{"formula": "tetragonal BaO2", "sg": "I4/mmm", "xc": "GW (G0W0@HSE06)", "computed lowest direct band-gap energy E_dir [eV]": 4.466}
{"formula": "PbMg4S3Se2", "sg": "C2/m", "xc": "HISS+SOC", "computed lowest direct band-gap energy E_dir [eV]": 2.890}
{"formula": "MgCuP", "sg": "P63mc", "xc": "DFT (r2SCAN)", "computed lowest direct band-gap energy E_dir [eV]": 0.932}
{"formula": "GeSc4STe6", "sg": "P-3m1", "xc": "hybrid DFT (HSE06)", "computed lowest direct band-gap energy E_dir [eV]": 1.326}
{"formula": "Sn3Zn2SeSTe3", "sg": "Cm", "xc": "hybrid DFT (HSE06)", "computed lowest direct band-gap energy E_dir [eV]": 1.136}
{"formula": "Ba2Al2Se5", "sg": "P-3m1", "xc": "DFT (LDA)", "computed lowest direct band-gap energy E_dir [eV]": 1.631}
{"formula": "CsRbLi4Cl6", "sg": "C2/m", "xc": "DFT (PBEsol)", "computed lowest direct band-gap energy E_dir [eV]": 5.207}
{"formula": "3R-WS2", "case": "under +2.4% shear between [11-20] and [1-100]", "xc": "HSEsol", "computed lowest direct band-gap energy E_dir [eV]": 2.411, "experiment": "unstrained WS2 (3R, R3m): smallest direct gap 2.06 eV (77 K, A exciton transition energy, exciton binding not added)"}